DFT results

Sn₄Co (Ccce), (010) face / RPBE / E_ads(H) from RPBE: 0.43 eV
InBO₃ (P6̄2c) / G₀W₀@r²SCAN (with r²SCAN's spin-orbit coupling added) / computed lowest direct G₀W₀ quasiparticle gap including SOC: 5.94 eV / computed G₀W₀+SOC gap difference E_g(direct) − E_g(fundamental): 0.70 eV
Zr₁₉NiBr₁₉ (R3̄) / HSE06 / computed bandgap: 0.00 eV
Cr₃Tl₂O₁₂ (R3̄), (011̄2) face, on: cation / r²SCAN+U / cation-site H₂O adsorption energy: -0.94 eV / cation-site NH₃ adsorption energy: -1.50 eV / adsorption energy difference (H₂O minus NH₃) at a metal or metalloid cation site: 0.56 eV